HSE run on Cd₂P₂O₇ (P3̄1m) finished: calculated band gap = 4.57 eV
G0W0 with spin-orbit coupling run on TlAu(NO₂)₂ (P1̄) finished: calculated band gap = 2.95 eV
r²SCAN+D4 run on Lu₂BiS₃Cl₃ (Pmmn) finished: calculated band gap = 2.21 eV
r²SCAN run on Cs₂MnTe₂ (Ibam) finished: calculated band gap = 2.56 eV
r²SCAN run on YFeCo (Imma) finished: calculated band gap = 0.00 eV
r²SCAN+rVV10 run on Cs₆Fe₂O₅ (C2/m) finished: calculated band gap = 1.96 eV
r²SCAN run on K₄(CO₃)(O₂) (P1̄) finished: calculated band gap = 2.75 eV
HSE run on Ag₂PdCl₆ (Fm3̄m) finished: calculated band gap = 1.78 eV
r²SCAN+rVV10 run on As₂O₃ (Fdd2) finished: calculated band gap = 3.79 eV; vs lab value: As2O3 (monoclinic, P21/c): band gap = 4.0 eV
HSE run on CaCu₂O₂ (I4̄2d) finished: calculated band gap = 2.80 eV
DD-r²SCANH run on TiSiP2N6 (C2/c) finished: calculated band gap = 2.69 eV
GGA-PBE run on YH (P-3m1) finished: calculated band gap = 0.00 eV